{"compound": "indium gallium oxide (InGaO3)", "space_group": "Cmc21", "system": "(010) in-plane biaxial strain of +2%, no out-of-plane cell relaxation", "method": "HSE06+D3", "mean distance to the closest neighbouring atom [Å]": 1.916, "shortest center-to-vertex distance in the In coordination polyhedron [Å]": 2.131, "maximum distance from In to its first-shell neighbors [Å]": 2.260}
{"compound": "La-Pd-Au-Ag compound La2PdAuAg4", "space_group": "P1", "system": "P1 site ordering, fraction of unlike pairs = 33%", "method": "HSE06", "calculated Eg [eV]": 0.0}
{"compound": "CS2", "space_group": "Pnma", "system": "at 1 GPa", "method": "MACE-MPA-0+D3(BJ) (machine-learned potential)", "remark": "doubtful: it relaxed to a cell whose proportions differ from the given one's by over 8%", "V/N [A^3/atom]": 23}
{"compound": "AgCu2AsSO3", "space_group": "Cm", "method": "MACE-MPA-0 (machine-learned potential)", "bulk modulus B0 [GPa]": 69}